Calculated properties

metathesis reaction ScBr₃ + AlI₃ → ScBr₂I + AlBrI₂ in the gas phase by ωB97X-D3(BJ) => newly formed Sc–I bond distance in product 1 2.61 angstrom, Mayer bond index for the Sc-I bond formed in the first product 1.19, charge on Sc in the first product from Hirshfeld population analysis 0.55 e, newly formed Al–Br bond distance in product 2 2.23 angstrom, Mayer bond index for the Al-Br bond formed in the second product 1.26, net charge on Al in the second product from Hirshfeld population analysis 0.38 e